{"formula": "bilayer of a-HfO2 on top of a-InGaZn4O7", "case": "added N atom (bonded to 1 O at 1.51 Å, 1 Ga at 1.93 Å, 1 Zn at 2.14 Å and 1 Hf at 2.34 Å; 0.2 Å into the amorphous HfO2 from the interface) at an O vacancy with added N (charge +1; 0.2 Å into the amorphous HfO2 from the interface) in a stack", "xc": "HSE06 hybrid DFT", "remark": "one small model of the interface", "ground-state IAO charge of N [e]": -0.73}
{"formula": "hydroxylated monoclinic HfO2(-111), with 2.3 terminal OH and 2.3 bridging OH per nm²", "case": "band of the symmetric Hf-O stretch of OH bonded to two Hf (mixed with the bend of OH bonded to two Hf; Hf-O stretch of OH bonded to two Hf; 2 modes per cell) at the reacting site before the step O-H* + O-HfCl3* → (O)2HfCl2* + HCl (earlier: HfCl4 binds at O-H and loses Cl as HCl), 1.3 nm² cell", "xc": "r2SCAN+rVV10", "average bond length for the stretching mode [angstrom]": 2.117, "Cartesian interatomic force constant along the bond [eV/Å²]": 6.4}
{"formula": "alpha-Al2O3", "sg": "R-3c", "case": "N on O's site next to interstitial Cu, charge +1, C1 symmetry, atom: the defect's N, with 4 Al and 1 Cu as neighbours", "xc": "r2SCAN meta-GGA", "highest single-atom vibrational wavenumber with all other atoms frozen [cm-1]": 741, "middle principal Einstein frequency of the atom with the rest of the lattice held fixed [cm-1]": 700, "ν̃_E (softest axis, all other atoms fixed) [cm-1]": 593, "highest single-atom vibrational wavenumber in a 80-site cell with one k-point and all other atoms frozen [cm-1]": 753}
{"formula": "tetragonal tantalum nitride (Ta4N5)", "sg": "I4/m", "case": "point defect Li_Ta, chemical-potential range limited by precipitation of the pure elements or by vacancies forming spontaneously, without other compounds as competing phases", "xc": "optB86b-vdW on r2SCAN geometries", "remark": "not checked against measurements", "Li impurity formation energy in the Ta-rich limit, referenced to bulk Li [eV]": 0.45, "Li impurity formation energy in the N-rich limit, referenced to bulk Li [eV]": -2.10}
{"formula": "one Cd atom on free-standing monolayer 1H-MoSe2 with a vacancy of one Mo and three of its Se neighbours (cut from the upper face)", "case": "where it lands from above, in a periodic sheet of 77 atoms", "xc": "HSE06+rVV10 on r2SCAN+rVV10 geometries", "HOMO energy relative to the vacuum level on the atom's side [eV]": -5.65, "energy of the lowest unoccupied state referenced to the atom-side vacuum level [eV]": -4.59}
{"formula": "silicon dangling bond back-bonded to three silicon atoms near the interface of HfO2 with Si(001)", "case": "0.7 Å into the Si from interface 2, the lower (001) face of Si against HfO2, total charge -1, reaction: Si-H + H in a bond of the channel → bare Si + H2", "xc": "r2SCAN + transition-state theory with a kT/h prefactor", "remark": "one path at one site in one model; only one step of a longer route, starting from an intermediate; the products have a lower arrangement; the same calculation in HSE06 missed its lab check", "log10 of the ZPE-corrected reverse rate constant in s⁻¹ at 125 °C": 3.5, "log10 of the ZPE-corrected reverse rate constant in s⁻¹ at 400 °C": 7.6}
{"formula": "OH-terminated a-SiO2, 4.1 OH/nm²", "case": "etch step (*O)2SiF2 + HF(g) + NH3(g) → (*O)SiF3 + *OH + NH3(g) (HF breaking the Si-O back bond, with NH3 as the proton's relay; once the site has reacted with 1 HF), one Si at the site coordinated before the step to F at 1.57 and 1.57 Å and O at 1.61 and 1.61 Å, 1.45 nm² simulation cell", "xc": "r2SCAN+rVV10", "remark": "this method missed its lab check on barriers; a better way to the gas may need less; one patch of a glass that a learned potential made; one site of one small amorphous model; the surface is metastable, as it has a lower form", "overall barrier including desorption (largest rise from any state to a later one) [eV]": 1.27}
{"formula": "vacuum-separated Hf0.5Zr0.5O2 (001) slab containing 6 cation planes and constructed from the non-centrosymmetric orthorhombic structure (space group Pca2_1)", "case": "polar axis ∥ c, Hf–Zr alternating planes, 1×2 cell, 2(OH⁻ on +P face + H⁺ on −P face), 2 Sc on Hf and 1 V_O per 53 Å² cell, dopants at the +P surface, in its outermost cation layer", "xc": "LDA on r2SCAN+rVV10 geometries", "remark": "not checked against measurements; includes a lasting rearrangement of the host; sensitive to the arrangement of H", "change in vacuum-level offset upon doping (positive-polarization face minus negative-polarization face) [eV]": 0.28}
{"formula": "tetragonal perovskite BTO", "case": "point defect Cd_Ba", "xc": "r2SCAN with HSE06 band edges", "remark": "the perfect host is probably unstable at 0 K", "lowest thermodynamically stable charge state [e]": 0.00}
{"formula": "amorphous GeSe2 network", "case": "one H2 molecule, bottleneck of one cell, d(center–nearest atom) = 2.59 Å in the unperturbed host, guest–host d_min = 2.77 Å for H···Se", "xc": "PBE0-D3(BJ) on r2SCAN+rVV10 geometries", "remark": "not checked against measurements; a learned potential made the glass", "overall permeation barrier along the optimal minimum-energy path (MEP) through the glass, referenced to the isolated gas species [eV]": 0.22, "percolation barrier for diffusion through the glass, measured from the deepest site [eV]": 0.37}
{"formula": "bare Ag(111)", "case": "ordered monolayer of the phosphonic acid C11H26NO3P (R-PO(OH)2 → RPO3H* + ½ H2, R = 11-aminoundecyl), 3.97 molecules per nm², 2 per cell", "xc": "r2SCAN+rVV10 on rev-vdW-DF2 geometries", "remark": "this kind of calculation missed its lab check; such changes were mostly too negative", "work function shift ΔΦ on coating [eV]": -1.05}
{"formula": "tetragonal STO", "sg": "I4/mcm", "case": "point defect Ag_Ti, charge -3, atom: Ti with 6 O at 1.78 to 2.05 Å, 3.9 Å from the defect", "xc": "r2SCAN ΔSCF", "remark": "such values missed their lab check, which had only other elements; less sure, as charge may have moved towards the hole", "ΔEB(Ti 2p) relative to the perfect crystal [eV]": -0.75, "final-state term of the Ti 2p CLS (referenced to the defect-free bulk) [eV]": -0.14}
{"formula": "amorphous Ga-Zn oxide (Ga:Zn = 5:1)", "case": "O atom (neighbours Ga at 1.79 Å (which has 4 O), Ga at 1.91 Å (5 O), Ga at 2.01 Å (4 O); 2.52 Å from the defect) at interstitial H (charge -1; as H on metal; nearest metals Ga at 1.6 Å, Ga at 2.3 Å, Ga at 2.6 Å, Ga at 3.0 Å and Ga at 3.2 Å)", "xc": "r2SCAN ΔSCF", "remark": "not checked against measurements; a learned potential made the glass; usually not the lowest form at this charge; without the cell's charged background, about 0.2 eV higher per unit of positive charge", "O 1s core-level binding energy shift relative to the O average in the defect-free film [eV]": -0.45}
{"formula": "nitrogen vacancy near the interface of (1-100)-oriented GaN with SiO2", "case": "1.7-Å depth into GaN relative to interface 1, bonded to 4 Ga atoms", "xc": "r2SCAN meta-GGA", "remark": "one site in one model; shallow levels aren't counted; the defect moves or rebonds away from this site", "charge state stable throughout the band gap of GaN [e]": 1}
{"formula": "interphase-boundary diffusion of Ca along coincidence-matched Rh(111)/Al-terminated α-Al2O3(0001)", "case": "lattices matched 3:1 by surface cells, in-plane rotation 30°, Al2O3 lattice strained to fit by -2.2% and -2.2%", "xc": "r2SCAN meta-GGA", "remark": "this method missed its lab check; an idealized interface; the cell's two interfaces act on each other across the thin layer", "diffusion activation energy along [-101], including any defect formation [eV]": 2.32, "diffusion activation energy along [1-21], including any defect formation [eV]": 2.32, "activation energy difference relative to bulk diffusion, along the easiest direction [eV]": -0.84, "ΔQ + E_seg for the direction of lowest activation energy, with ΔQ = Qgb − Q_bulk [eV]": -3.01}
{"formula": "free-standing (-111) slab of monoclinic (P21/c) ZrO2 with 6 cation layers", "case": "unpassivated, 44 Å² cell containing 2 Sm_Zr and 1 oxygen vacancy, dopants in the second cation layer from the surface", "xc": "PBEsol on r2SCAN+rVV10 geometries", "remark": "the same calculation in r2SCAN+rVV10 missed its lab check; includes a move of the O vacancy to the surface", "segregation energy relative to the film centre, negative if favourable [eV per Sm]": -0.506}
{"formula": "a shorted capacitor of polar (Pca21) Hf0.5Zr0.5O2 (001) between Ti-ended TiN(111) electrodes", "case": "8 cation planes thick, ordered alloy, rock-salt TiN strained to fit the film, abrupt single-domain model, polarization counted from cubic fluorite, with Ti in place of all the outermost cations at its top interface, at the bottom electrode", "xc": "PBEsol on r2SCAN+rVV10 geometries", "remark": "the same calculation in r2SCAN+rVV10 missed its lab check; sensitive to spin; electrons in the film probably pin an interface's barrier; includes any change in the interface's bonding", "electron barrier with polarization pointing away from the electrode minus that with it pointing toward the electrode [eV]": 0.41}
{"formula": "HZO (HfZrO4)", "sg": "Pc", "case": "point defect S_O, 2Hf+2Zr-coordinated O site (mean 2.19 Å), net spin polarization 0 μB in the +4 charge state and 1 μB in the +3 charge state, +3 state taken in its metastable configuration", "xc": "r2SCAN meta-GGA", "remark": "it has rearranged away from the named sites; one charge is never the lowest (negative U); the carrier changes its orbital on the way; one vibration describes it poorly; from an extrapolated curve; such barriers missed their lab check, and real ones can be far lower", "classical thermal barrier for electron capture from the 1D configuration-coordinate model, starting charge state +4 [eV]": 0.00}
{"formula": "wurtzite aluminum nitride", "case": "Va_Al-Y_Al complex, charge -1, spin 1, about Cs symmetry, nucleus: Al with 4 N at 1.86 to 1.90 Å, 1.86 Å from the atom with the most spin, mean of 2 alike", "xc": "r2SCAN on HSE06 geometries", "remark": "the sign means little, as η is near 1", "aluminum-27 nuclear quadrupole coupling eQV_zz/h [MHz]": -3.25}
{"formula": "Si3Ge (P-4m2) with Be on 2.08% of the Si sites (7.5×10²⁰ cm⁻³)", "case": "ordered alloy, periodic array of neutral dopants, site beside 2 Si and 2 Ge, at the undoped r2SCAN lattice, site symmetry mm2, no spin-orbit coupling", "xc": "HSE06 on r2SCAN geometries", "remark": "not checked against measurements", "calculated band gap Eg of the undoped host [eV]": 0.908}
{"formula": "CoCl2(10-14) surface", "case": "reaction Co(OH)2* → Co vacancy + Co(OH)2(g) at a top Co atom (originally bonded to 5 Cl), periodic surface cell, 1.49 nm² in area", "xc": "RPBE//r2SCAN+rVV10", "remark": "not checked against measurements; a structure isn't fully relaxed", "desorption energy (E_des) of the etch product [eV]": 1.67}
{"formula": "amorphous form of InGaZnO4", "case": "O atom (bonded to 2 In and 1 Ga; 3.81 Å from the defect) at an O vacancy with one H 2.2 Å away (charge -1; as H on metal; the missing O was bonded to 1 Ga and 2 Zn; the metals nearest to the vacant site are Zn at 1.6 Å, Ga at 1.7 Å, Zn at 1.7 Å, Zn at 2.7 Å and Zn at 3.3 Å)", "xc": "LAK on r2SCAN geometries", "remark": "such values missed their lab check; a learned potential made the glass; it may ionize in a larger cell; metals trap two of the electrons, and in HSE06 such forms are almost never as stable as charge +1", "¹⁷O NMR quadrupolar coupling parameter C_Q [MHz]": 4.48}
{"formula": "OH-covered wurtzite ZnO(0001) with 5.6 bridging OH groups per nm²", "case": "reaction OH* + EtOH → OEt* + H2O (surface group's replacement), slab model with a 1.08 nm² lateral cell", "xc": "r2SCAN+rVV10", "remark": "not checked against measurements; the polar slab has an unscreened field; the product isn't quite the equation's", "overall reaction energy, from separated reactants to separated products [eV]": -0.12, "reaction energy ΔE, separated reactants → adsorbed products (before desorption) [eV]": -1.22, "desorption energy of the gaseous product [eV]": 1.10}
{"formula": "amorphous Na2Si2O5 network", "case": "one triplet O2 molecule, lowest-energy site in one cell, centered 2.87 Å from the nearest atom of the pristine glass, shortest contact O–Na 2.55 Å", "xc": "r2SCAN on r2SCAN+rVV10 geometries", "remark": "not checked against measurements; a learned potential made the glass; bonds of the glass change; the search can miss sites where the gas takes an electron or reacts", "insertion energy (from the gas phase, negative when bound) [eV]": -0.11}
{"formula": "Sb-substituted 2H-MoTe2 (P63/mmc, 2.08% of Te replaced, N_Sb = 5.4×10²⁰ cm⁻³)", "case": "layered bulk, periodic dopants (q = 0), undoped r2SCAN+rVV10 cell, w/o SOC", "xc": "TASK on r2SCAN+rVV10 geometries", "remark": "the same calculation in HSE06 missed its lab check", "optical effective mass along c of the undoped host in the rigid-band approximation at the same hole concentration [m_0]": 2.01, "optical mass m*_opt normal to c (undoped host, rigid bands, same hole concentration) [m_0]": 0.926}
{"formula": "bare Mo(110)", "case": "band of the antisymmetric W-Cl stretch of Cl bonded to Mo and W (one mode per cell) at the reacting site before the step WCl4* → WCl3* + Cl* (earlier: WCl5 dissociates at its bond to Cl), 1.1 nm² cell", "xc": "r2SCAN+rVV10", "remark": "such values missed their lab check in r2SCAN+rVV10", "harmonic frequency [cm-1]": 309}
{"formula": "amorphous Ga-Zn oxide (Ga:Zn = 1:5)", "case": "O atom (bonded to 4 Zn; 2.71 Å from the defect) at an O vacancy with one H 2.8 Å away (charge -1; as H on metal; the missing O was bonded to 1 Ga and 2 Zn; the metals nearest to the vacant site are Zn at 1.5 Å, Ga at 1.6 Å, Zn at 1.9 Å, Zn at 3.2 Å and Zn at 3.5 Å)", "xc": "r2SCAN meta-GGA", "remark": "not checked against measurements; a learned potential made the glass; metals trap two of the electrons, and in HSE06 such forms are almost never as stable as charge +1; without the cell's charged background, about 0.2 eV higher per unit of positive charge; with the core hole its sign may differ", "initial-state contribution to the O 1s binding energy shift from the average over O atoms in the defect-free film [eV]": -0.07, "initial-state chemical shift of the O 1s XPS binding energy from the same atom's defect-free value [eV]": -0.41}
{"formula": "a bilayer of α-In2Se3-type Al2Te3 (fourfold side down) on α-In2Se3-type Al2Te3 (fourfold side up) in AcBbA BcCaB stacking", "case": "sites lettered from the bottom, anions in capitals", "xc": "HSE06 on r2SCAN+rVV10 geometries", "remark": "not checked against measurements", "V_top − V_bottom (mean electrostatic potential at each layer's atoms) [mV]": -15.8}
{"formula": "amorphous In-Zn oxide (In:Zn = 1:5)", "case": "O atom (of a hydroxyl; neighbours Zn at 2.00 Å (which has 5 O), Zn at 2.00 Å (4 O), Zn at 2.02 Å (4 O); H at 1.022 Å; 1.02 Å from the defect) at interstitial H (charge +1; as a hydroxyl; nearest metals Zn at 2.4 Å, Zn at 2.4 Å, Zn at 2.4 Å, Zn at 2.5 Å and Zn at 2.5 Å), 1 eV broadening, energy scale calibrated to ZnO's measured peak", "xc": "r2SCAN with a full core hole", "remark": "not checked against measurements; a learned potential made the glass", "height of the only peak in the O K-edge absorption cross-section [Mb]": 1.44}
{"formula": "tetragonal (P42/nmc) HfO2 with Sc on 6.25% of the cation sites and H on 3.12% of the anion sites", "case": "stress-free, one quasi-random Hf30Sc2O62H2 cell", "xc": "r2SCAN+rVV10", "remark": "this method missed its lab check; the cell is held, and may deform if free", "mean strain-clamped static permittivity, electronic plus ionic": 59.0, "lowest principal clamped static permittivity ε^S": 18.0, "intermediate principal low-frequency dielectric constant at constant strain, ionic plus electronic": 74.8, "ε_max^S (static, largest principal value)": 84.3}
{"formula": "cubic platinum dialuminide (PtAl2)", "sg": "Fm-3m", "case": "unsupported Ø 1.15 nm nanowire with [100] axial orientation, made, Al24Pt12 per period, 36 atoms in total", "xc": "RPBE on rescaled r2SCAN geometries", "remark": "partly reconstructed from the ideal cut", "density of states at the Fermi level [states/(eV atom)]": 0.307}
{"formula": "gas-phase reaction MoO2(CH3O)Br + CH3OH → MoO2(CH3O)2 + HBr", "xc": "PBE0-D3(BJ)//ωB97X-D3(BJ)", "remark": "the same calculation in ωB97M-V missed its lab check on transition metals' reaction enthalpies", "heat of reaction ΔH at 298 K [kJ mol⁻¹]": 23.8}